Calculated properties

According to RPBE, Nb substituting for Ta (site 1 of 2) in TaSiC2 in P3m1 (1 in 8) (remark: doubtful: it includes the strain energy of another functional's geometry) has a ΔE_sub of -0.01 eV.
According to DFT (PBEsol), a substitutional iron impurity at the ruthenium site (Fe_Ru) in orthorhombic RuB2 (1 in 8) has a ΔE_sub of 0.14 eV.
At the DFT (PBE) level, Ta substituting for Ti in TiSiO4 in C2 (1 in 6) (remark: doubtful: it includes the strain energy of another functional's geometry) shows a ΔE_sub of 2.10 eV.
According to r2SCAN+rVV10, a substitutional copper impurity at the nickel site (Cu_Ni) in monoclinic PdNiGeSi in P21, #4 (1 in 8) (remark: doubtful: it includes the strain energy of another functional's geometry) has a ΔE_sub of 0.97 eV.
According to rev-vdW-DF2, a substitutional nitrogen impurity at the selenium site (N_Se) in rhombohedral BiSb3SeTe5 in R3m, #160 (1 in 4) (remark: doubtful: it includes the strain energy of another functional's geometry) has a ΔE_sub of 2.68 eV.
At the MACE-MPA-0 (machine-learned potential) level, a substitutional boron impurity at the silicon site (B_Si) in Zn2SiO4 phase II (1 in 4) shows a ΔE_sub of 2.93 eV.
According to SevenNet-0 (machine-learned potential), a substitutional germanium impurity at the gallium site (Ge_Ga) (site 1 of 2) in trigonal In2GaAs3 in P3m1, #156 (1 in 6) has a ΔE_sub of 0.68 eV.
According to r2SCAN+rVV10, a substitutional chlorine impurity at the oxygen site (Cl_O) (3-fold site) in γ-HMnO2 (1 in 16) (remark: doubtful: it includes the strain energy of another functional's geometry) has a ΔE_sub of 2.88 eV.
According to PW91, a substitutional hafnium impurity at the scandium site (Hf_Sc) (site 1 of 2) in tetragonal YSc2InN4 in I-4m2, #119 (1 in 8) (remark: doubtful: it includes the strain energy of another functional's geometry) has a ΔE_sub of 0.24 eV.
According to r2SCAN+rVV10, a substitutional rhenium impurity at the tungsten site (Re_W) in hexagonal NbWS2Te2 in P-6m2, #187 (1 in 4) (remark: doubtful: the cells may differ in a second way, such as a distortion that only some of them made, so their differences needn't come from the stated change) has a ΔE_sub of 1.47 eV.
According to DFT (PBEsol), a substitutional gold impurity at the iridium site (Au_Ir) in rhombohedral IrCo3Si4 in R3, #146 (1 in 4) has a ΔE_sub of 2.61 eV.
At the DFT-LDA level, a substitutional phosphorus impurity at the sulfur site (P_S) in 2H-WS2 in P63/mmc, #194 (under +2% of biaxial strain in the (0001) plane, 1 in 16) (remark: doubtful: it includes the strain energy of another functional's geometry) shows a ΔE_sub of 1.71 eV.
According to AM05, a substitutional lithium impurity at the lead site (Li_Pb) (site 6 of 6) in trigonal Pb6SSe3Te2 in P3m1, #156 (1 in 18) (remark: doubtful: it includes the strain energy of another functional's geometry) has a ΔE_sub of -0.37 eV.
At the DFT (PBE) level, a substitutional lead impurity at the antimony site (Pb_Sb) in nisbite (NiSb2) (1 in 16) shows a ΔE_sub of 0.40 eV.
According to optB88-vdW, a substitutional vanadium impurity at the tantalum site in rhombohedral Ta2NbN3 in R32, #155 (1 in 8) (remark: doubtful: it includes the strain energy of another functional's geometry) has a ΔE_sub of 0.24 eV.
According to r2SCAN meta-GGA, a substitutional arsenic impurity at the tin site (As_Sn) in rhombohedral GeSiCSn in R3m, #160 (1 in 7) (remark: doubtful: it includes the strain energy of another functional's geometry) has a ΔE_sub of 1.83 eV.
At the PET-MAD-S 1.6 (machine-learned potential) level, a substitutional selenium impurity at the antimony site (Se_Sb) (site 3 of 5) in monoclinic Ga4AlSb5 in Cm, #8 (1 in 15) shows a ΔE_sub of -0.15 eV.
At the DFT (PBEsol) level, a substitutional oxygen impurity at the nitrogen site (O_N) in willemite-II Si3N4 (1 in 16) shows a ΔE_sub of 0.78 eV.
At the rev-vdW-DF2 level, a substitutional indium impurity at the titanium site (In_Ti) in trigonal TiMoS2Te2 in P3m1, #156 (1 in 4) shows a ΔE_sub of 3.05 eV.
According to revTPSS, a substitutional iron impurity at the gallium site (Fe_Ga) (site 2 of 2) in orthorhombic InGa2Al2As5 in Imm2, #44 (1 in 6) (remark: doubtful: it includes the strain energy of another functional's geometry) has a ΔE_sub of 1.97 eV.
According to r2SCAN meta-GGA, a substitutional indium impurity at the tin site (In_Sn) (8-fold site) in orthorhombic Ba5Sn3 in Fmmm, #69 (1 in 12) (remark: doubtful: it includes the strain energy of another functional's geometry) has a ΔE_sub of 1.01 eV.
According to DFT (PBEsol), a substitutional arsenic impurity at the carbon site (As_C) (site 5 of 5) in trigonal TaSi4C5 in P3m1, #156 (1 in 20) has a ΔE_sub of 2.54 eV.
At the PBE+D3 level, a substitutional gallium impurity at the silicon site (Ga_Si) in a sheet of SiS2 (1 in 8) (remark: doubtful: it includes the strain energy of another functional's geometry) shows a ΔE_sub of 1.46 eV.
According to DFT (PBEsol), a substitutional aluminum impurity at the gallium site (Al_Ga) in rhombohedral InGaSe3 in R32, #155 (1 in 6) has a ΔE_sub of -0.96 eV.
According to r2SCAN meta-GGA, a substitutional vanadium impurity at the niobium site in trigonal Hf2Zr3NbN6 in P3m1, #156 (1 in 4) (remark: doubtful: it includes the strain energy of another functional's geometry) has a ΔE_sub of 1.01 eV.
According to PBE+D3(BJ), a substitutional lead impurity at the indium site (Pb_In) in hexagonal InGaTe2 in P-6m2, #187 (1 in 8) has a ΔE_sub of 0.99 eV.
According to PET-OMat-S (machine-learned potential), a substitutional mercury impurity at the cadmium site (Hg_Cd) in tetragonal CdGa2GeN4 in I-4, #82 (under +1.5% of biaxial strain in the (001) plane, 1 in 4) has a ΔE_sub of 1.37 eV.
At the DFT (PBE) level, a substitutional yttrium impurity at the zirconium site (Y_Zr) in rhombohedral HfZrC2 in R-3m, #166 (under +1% of biaxial strain in the (0001) plane ({111} on the underlying cubic axes), 1 in 8) shows a ΔE_sub of 1.74 eV.
According to PET-OMAD-S (machine-learned potential), a substitutional molybdenum impurity at the niobium site (Mo_Nb) in tetragonal HfTaNbC3 in I4mm, #107 (1 in 5) has a ΔE_sub of 1.57 eV.
According to DFT-LDA, a substitutional phosphorus impurity at the tellurium site (P_Te) (site 3 of 4) in trigonal MoSTe in P3m1, #156 (1 in 12) (remark: doubtful: it includes the strain energy of another functional's geometry) has a ΔE_sub of 0.17 eV.
At the r2SCAN meta-GGA level, a substitutional cadmium impurity at the gallium site (Cd_Ga) in rhombohedral Sc2InGaO6 in R3, #146 (1 in 4) shows a ΔE_sub of 4.09 eV.
According to WC, a substitutional hafnium impurity at the niobium site (Hf_Nb) (site 2 of 2) in rhombohedral ZrNb3C4 in R-3m, #166 (1 in 12) (remark: doubtful: it includes the strain energy of another functional's geometry) has a ΔE_sub of -0.92 eV.